First-principles data

Compound & Symmetry & Case & Theory & Remark & Result \\
\hline
CrFeCoSi(110) surface & No. 216 & slab thickness = 6.0 Å & PBE & doubtful & mean distance to the closest neighbouring atom 2.393 Å; film thickness (nucleus to nucleus) 4.246 Å; minimum interatomic distance 2.355 Å \\
NiCu₂ & - & (111)-cut slab, thickness of about 13 Å, with substitution of the outermost Cu by V & PBE & - & mean distance to the closest neighbouring atom 2.357 Å; geometric thickness (center to center of the outermost atoms) 10.90 Å; shortest interatomic distance between a substituted site and the remainder of the film 2.321 Å \\
SnSb₂Te₄ & No. 166 & nanosheet, 1 layer thick & rev-vdW-DF2 & - & mean distance to the closest neighbouring atom 3.073 Å; geometric thickness (center to center of the outermost atoms) 11.16 Å; length of lattice vector a 4.338 Å \\
Th2S3-type titanium(III) oxide(100) surface & No. 62 & slab thickness = 7.8 Å & PBEsol & - & mean distance to the closest neighbouring atom 1.981 Å; film thickness (nucleus to nucleus) 7.511 Å; minimum interatomic distance 1.842 Å \\
Pb3CdS4 & R-3m & (11-20) surface, 8.2 Å film & PBEsol & - & mean distance to the closest neighbouring atom 2.647 Å; film thickness (nucleus to nucleus) 6.457 Å; minimum interatomic distance 2.510 Å \\
rutile (titanium dioxide) & - & (100) face, slab thickness = 4.6 Å & PBEsol & - & mean distance to the closest neighbouring atom 1.818 Å; film thickness (nucleus to nucleus) 4.093 Å; minimum interatomic distance 1.809 Å \\
ordered PdGe₀.₅Si₀.₅(100) surface & No. 31 & slab thickness = 7.0 Å & PBE & - & mean distance to the closest neighbouring atom 2.432 Å; film thickness (nucleus to nucleus) 5.159 Å; minimum interatomic distance 2.367 Å \\
ordered SrZr₀.₅Ti₀.₅O₃(100) surface & No. 87 & slab thickness = 8.4 Å & PBEsol & - & mean distance to the closest neighbouring atom 2.043 Å; film thickness (nucleus to nucleus) 7.643 Å; minimum interatomic distance 1.763 Å \\
Na2ZnGeO4 & C2221 & (110) surface, 10.9 Å film & PBEsol & - & mean distance to the closest neighbouring atom 1.898 Å; film thickness (nucleus to nucleus) 9.083 Å; minimum interatomic distance 1.723 Å \\
CoNiAl₂(110) surface & No. 25 & slab thickness = 8.7 Å & PBE & - & mean distance to the closest neighbouring atom 2.424 Å; film thickness (nucleus to nucleus) 6.840 Å; minimum interatomic distance 2.380 Å \\
TiGeSi(110) surface & No. 22 & slab thickness = 4.2 Å & r²SCAN & - & mean distance to the closest neighbouring atom 2.492 Å; film thickness (nucleus to nucleus) 3.258 Å; minimum interatomic distance 2.465 Å \\
FeSi-type cobalt monosilicide(001) surface & - & slab thickness = 8.8 Å & r²SCAN & - & mean distance to the closest neighbouring atom 2.290 Å; film thickness (nucleus to nucleus) 7.281 Å; minimum interatomic distance 2.269 Å \\